Calculated properties

Formula & System & Functional & Remark & Result \\
\hline
YSF(10-10) (P6₃/mmc)/BaTiO₃(110) (P4mm) heterojunction & - & r2SCAN+rVV10 with HSE06 band edges & - & barrier height for holes going from YSF to BaTiO₃ 1.65 eV; barrier height for electrons going from BaTiO₃ to YSF 1.90 eV \\
W(110)/Mo₂B(101) interface & - & r2SCAN+rVV10 & - & work of interfacial separation per unit area 5.43 J/m^2; work of adhesion (capped at twice the metal surface energy) 5.43 J/m^2; angle of contact 67 deg; interface spacing 1.97 angstrom \\
InₓGa₁₋ₓAs (x = 0.875)–In₀.₁₂₅Al₀.₅₆₂₅Ga₀.₃₁₂₅Sb heterointerface on AlSb(001) & - & HSE06 + SOC & - & barrier height for electrons going from In₀.₈₇₅Ga₀.₁₂₅As to In₀.₁₂₅Al₀.₅₆₂₅Ga₀.₃₁₂₅Sb 1.371 eV; barrier height for holes going from In₀.₈₇₅Ga₀.₁₂₅As to In₀.₁₂₅Al₀.₅₆₂₅Ga₀.₃₁₂₅Sb -0.274 eV; calculated band gap E_g of In₀.₈₇₅Ga₀.₁₂₅As 0.119 eV; calculated band gap E_g of In₀.₁₂₅Al₀.₅₆₂₅Ga₀.₃₁₂₅Sb 1.216 eV \\
interfacial As_Si in the graded model of SiO₂ on Si(111) & 1.95 × 10¹⁴ atoms per square centimeter & r2SCAN & a nearly equal site gives another shift; includes band bending; an idealized interface; this method failed its lab check & dopant-induced potential step at the SiO₂/Si interface (positive when SiO₂ bands rise relative to Si) -0.78 eV \\
R-3c Ti2O3(01-12) on Fdd2 Ag2O3(010) & - & r2SCAN+rVV10 & this method failed a lab check: work of separation & interface separation energy 6.96 J/m^2 \\
Ru(0001)/MgAl₂O₄(001) interface & - & r2SCAN+rVV10 with HSE06 band edges & - & n-type Schottky barrier height 3.21 eV \\
GeO₂(110) (P4₂/mnm)/InP(110) (F-43m) heterojunction & - & r2SCAN+rVV10 with HSE06 band edges & - & barrier height for holes going from GeO₂ to InP -1.98 eV; barrier height for electrons going from InP to GeO₂ 0.39 eV \\
LaₓBi₁₋ₓScO₃ (x = 0.5)–SrZrO₃ heterointerface on Sr₀.₅Pb₀.₅Zr₀.₅Sn₀.₅O₃(001) & - & a dielectric-dependent hybrid + SOC & this method failed a lab check: barrier for electrons & barrier height for electrons going from La₀.₅Bi₀.₅ScO₃ to SrZrO₃ 1.006 eV \\
V₂O₅(001) (P2₁/m) covered by WSi₂(101) (I4/mmm) & - & r2SCAN+rVV10 & this method failed a lab check: work of separation & interface separation energy 1.83 J/m^2 \\
GeAsSe(001) (Pnna) contacted by TiSi₂(010) (Cmcm) & - & r2SCAN+rVV10 with HSE06 band edges & this method failed a lab check: a barrier's change between two metals on one substrate & n-type Schottky barrier height 0.72 eV; p-type Schottky barrier height 1.56 eV \\
TiC(100) (Fm-3m) covered by AlN(10-10) (P6₃mc) & - & r2SCAN+rVV10 & an idealized interface; this method failed its lab check & frozen-ion inverse interfacial capacitance -0.2 m²/F; ΔEOT in the optical (ion-clamped) limit -0.1 angstrom \\
CsH(100) (Fm-3m) covered by Te₂O₅(001) (P2₁) & - & r2SCAN+rVV10 & - & interface separation energy 1.16 J/m^2; smallest cross-interface atomic separation 1.71 angstrom; potential step due to the interface dipole 4.04 eV \\
Ag(111)/rutile-structured GeO₂(101) interface & - & r2SCAN+rVV10 & this method failed a lab check: a work of adhesion's change between two substrates & work of interfacial separation per unit area 1.04 J/m^2; work of adhesion (capped at twice the metal surface energy) 1.04 J/m^2; angle of contact 99 deg \\
Te in place of Si at the interface of C54-TiSi2(111) on Si(001) & 0.56×10¹⁴ per cm² & r2SCAN & an idealized interface; this method failed its lab check & energy of segregation from the silicon interior to the interface -2.05 eV; E_interface − E_bulk(C54-TiSi₂) of the dopant -1.25 eV; ΔSBH for electrons (doped − undoped) -0.04 eV \\
CaZn₂As₂(0001) (P-3m1) covered by Ti₃Al(0001) (P6₃/mmc) & - & r2SCAN+rVV10 & - & smallest cross-interface atomic separation 2.53 angstrom; potential step due to the interface dipole 0.39 eV \\
Hf₀.₈Si₀.₂O₁.₂₂N₀.₅₂/GaN heterojunction & - & r2SCAN with hybrid band edges & a learned potential made the glass & VBO (barrier for holes) 0.124 eV \\